electron-induced loss of a singly charged chlorine cation from gas-phase GeFCl2 leaving neutral GeFCl and 2 free electrons; PBE0-D3(BJ)//ωB97X-D3(BJ) (remark: not checked against measurements); thermochemical threshold at 0 K 14.88 eV